Calculated properties

Task: estimate the r²SCAN+rVV10 result for Ta5S8 [C2/m, monoclinic].
Answer: ΔHf -1.22 eV atom⁻¹

Q: What does r2SCAN meta-GGA give for hexagonal YGaO3 [P63cm]?
A: The ΔHf is -2.99 eV atom⁻¹.

Q: What does r²SCAN+rVV10 give for CsGe2Ta8Te8 [C222] (no spin)?
A: The theoretical density is 8.68 g/cm³, the E_coh is 5.54 eV atom⁻¹ and the density of states at the Fermi level is 0.144 per eV per atom.

Q: What does the study of doping limits (r²SCAN+rVV10, against HSE06's band edges) give for Al31GaSb38 [R3, rhombohedral]?
A: The lowest Fermi level attainable by p-type doping, referenced to the VBM is 0.44 eV, the n-type dopability limit below the conduction-band minimum (CBM) is 0.20 eV and the lesser of the p-type doping limit above EV and the n-type doping limit below EC is 0.20 eV.

Q: What does r²SCAN+U give for FeLa2LiO6 [Pmna, orthorhombic]?
A: The B0 is 130 GPa.

Q: What does r2SCAN meta-GGA give for BiPd [P63/mmc, hexagonal]?
A: The calculated energy gap is 0.00 eV.
When BiPd (orthorhombic, Cmc21) is measured, the band gap is 0 eV (a metal, no gap).

Q: What does HSE06 hybrid DFT give for Al2GaCuLi2Ge6N12 [Pc, monoclinic]?
A: The calculated energy gap is 2.70 eV.

Task: estimate the r2SCAN meta-GGA result for the (121) surface of ScVO3 [Pnma].
Answer: ionization potential (IP) 4.29 eV

Q: What does r²SCAN+U+rVV10 give for MgTiMoP3O12 [R3c, rhombohedral]?
A: The B0 is 133 GPa.

Task: estimate the HSE06 hybrid DFT result for AgSmCaBaO5 [Pmc21, orthorhombic] (remark: 4f levels left out).
Answer: calculated energy gap 2.29 eV

Q: What does r2SCAN meta-GGA give for CsBa11La4Au24Zn8 [P6/mmm] (face: (0 0 1))?
A: The E_surf of the energetically most favourable (001) termination is 0.16 J/m2 and the electron work function ϕ of the (001) facet in its energetically favoured termination is 1.86 eV.

Task: estimate the r2SCAN meta-GGA result for Co8Ta [P-31m, trigonal].
Answer: theoretical density 10.36 g/cm³, energy relative to the most stable decomposition products 96 meV/atom, E_coh 5.00 eV atom⁻¹ and density of states at the Fermi level 0.78 per eV per atom

Task: estimate the r²SCANh result for ReMo7Mg23AgN32 [P1, triclinic].
Answer: net magnetic moment μ 0.00 μB/atom

Q: What does r²SCAN+rVV10 give for Al14GaIn2Sb17 [Cm, monoclinic]?
A: The ΔHf is -0.23 eV atom⁻¹.

Q: What does r²SCAN+rVV10 give for YSb3Te6 [P21/m, monoclinic]?
A: The G-modulus is 12 GPa and the modulus of elasticity in tension is 32 GPa.

Q: What does r²SCAN+rVV10 give for a neutral missing Te atom in Bi4Ba11Te5 [Cc, monoclinic]?
A: The vacancy-induced change in total magnetic moment is 0.00 μB.

Q: What does r²SCAN+rVV10 give for Ta2InSe4 [Pmm2, orthorhombic]?
A: The ΔHf is -0.82 eV atom⁻¹.

Task: estimate the DFT-LDA result for BaCs2SiO4 [C2/m, monoclinic].
Answer: G-modulus 17 GPa and modulus of elasticity in tension 45 GPa

Q: What does PBEsol, at the ground state's structure give for Y2SiO4S [Pbcm, orthorhombic]?
A: The estimated EC − E_5d(Ce³⁺) is 0.65 eV.

Task: estimate the r2SCAN meta-GGA result for Hf2Sc2Ba5O11F2 [I4/mmm, tetragonal].
Answer: theoretical density 6.64 g/cm³, energy relative to the most stable decomposition products 0 meV/atom and E_coh 6.56 eV atom⁻¹

Q: What does DFT (PBEsol) give for A15 trichromium silicide?
A: The ΔHf is -0.40 eV atom⁻¹.
In experiments on it, the formation enthalpy is -30 kcal/mol (298 K).

Task: estimate the r2SCAN meta-GGA result for the (101) surface of LiCrSiO4 [Pnma].
Answer: surface formation energy 1.36 J/m2

Task: estimate the r2SCAN meta-GGA result for GeO5S [C2/c, monoclinic].
Answer: average volume per atom 11.1 Å3/atom

Q: What does r²SCAN+rVV10 give for Dy4TeSe5 [Fdd2, orthorhombic] (remark: 4f moments left out)?
A: The net magnetic moment μ is 0.00 μB/atom.